First-principles data

When the (100) surface of GaAl2P2Sb [I-4m2] (8.0 Å film) is calculated with DFT (LDA), the IP is 5.0 eV.

We ran DFT (PBEsol) on Br_{I} in a sheet of CdI₂ (cadmium iodide) (on 1 of 24 sublattice sites) and found that its IP is 6.3 eV.

When the (10-11) surface of CdCo2F6 [P-31m] (13.2 Å film) is calculated with HISS, the IP is 8.6 eV.

When the (100) facet of orthorhombic Al₂O₃ (aluminum oxide) [Cmc2₁] (thickness t = 14.6 Å) is calculated with DFT (r2SCAN), the IP is 9.0 eV.

We ran DFT (r2SCAN) on the (0001) surface of Sr3CoC3N3 [P63/m] (10.7 Å film) and found that its IP is 2.2 eV.

When a sheet of monoclinic Mo₃S₂SeTe₃ [Cm] (1-layer slab) is calculated with hybrid DFT (HSE06) (remark: doubtful), the IP is 5.8 eV.

When a sheet of monoclinic Ga₂Te₅ (gallium telluride) [C2/m] (1-layer slab) is calculated with PBEsol+D3(BJ), the IP is 4.8 eV.

When the (112̄0) facet of trigonal SrAlSiH [P3m1] (thickness t = 12.6 Å) is calculated with HLE17, the IP is 4.8 eV.

When the (100) facet of monoclinic Mg₂Cd₃Te₅ (magnesium cadmium telluride) [C2] (thickness t = 5.1 Å) is calculated with HSE03, the IP is 6.0 eV.

When the (010) facet of orthorhombic AgHgSI [P2₁2₁2₁] (thickness t = 7.6 Å) is calculated with DFT (PBEsol), the IP is 5.8 eV.

When a sheet of monoclinic Hf₂PtSe₃Te₃ [Cm] (1-layer slab) is calculated with r²SCAN+D3(BJ) (remark: doubtful: the cells may differ in a second way, such as a distortion that only some of them made, so their differences needn't come from the stated change), the IP is 5.0 eV.

When the (010) facet of monoclinic Ca₂LaTaO₆ (calcium lanthanum tantalum oxide) [C2/m] (thickness t = 8.8 Å) is calculated with r²SCAN+D3(BJ)-ATM (remark: doubtful: the cells may differ in a second way, such as a distortion that only some of them made, so their differences needn't come from the stated change), the IP is 6.2 eV.

When the (010) facet of orthorhombic Ca₂ZrO₄ (calcium zirconium oxide) [Pbam] (thickness t = 19.6 Å) is calculated with SCAN+rVV10, the IP is 5.1 eV.

When the (101̄0) facet of rhombohedral Pb₂Sn₂S₃Se [R3̄m] (thickness t = 3.6 Å) is calculated with SOGGA, the IP is 4.3 eV.

When the (100) facet of orthorhombic RbAuSe (rubidium gold selenide) [Cmcm] (thickness t = 6.8 Å) is calculated with DFT (PBEsol), the IP is 4.5 eV.

When the (010) facet of orthorhombic CaPb₂Te₃ (calcium lead telluride) [Immm] (thickness t = 16.0 Å) is calculated with HSE12, the IP is 4.9 eV.

We ran r²SCAN+D3(BJ)+SOC on a sheet of monoclinic CuAlTe₂ (copper aluminum telluride) [Pm] (thickness of 2 layers) and found that its IP is 4.5 eV.

We ran hybrid DFT (HSE06) on the (101̄0) facet of hexagonal CsMgBr₃ (cesium magnesium bromide) [P6₃/mmc] (thickness t = 6.5 Å) and found that its IP is 6.6 eV.

When the (100) facet of tetragonal Cd₅OS₄ [I4̄m2] (thickness t = 8.1 Å) is calculated with HISS (remark: doubtful: the cells may differ in a second way, such as a distortion that only some of them made, so their differences needn't come from the stated change), the IP is 6.7 eV.

When the (100) facet of tetragonal CaFeCoC₂ (calcium iron cobalt carbide) [I4̄m2] (thickness t = 6.8 Å) is calculated with hybrid DFT (HSE06), the IP is 4.2 eV.

We ran r²SCAN+D3(BJ) on a sheet of tetragonal SnO (thickness of 2 layers) and found that its IP is 4.7 eV. Experimentally, SnO (P4/nmm) has an ionisation energy of 4.65 eV (film, p-type, measured in air, photoelectron spectroscopy in air).

We ran r²SCAN+rVV10 on a sheet of HfSn₄SSe₉ (remark: doubtful) and found that its IP is 6.2 eV.

When a sheet of TiBr2 [C2/m] (1 layer) is calculated with r²SCAN+D3(BJ), the IP is 4.6 eV.

We ran BLYP on a (110) film of B4CO4 (about 12 Å thick (on the ordered crystal's own axes), with S for the outermost O) and found that its IP is 5.9 eV.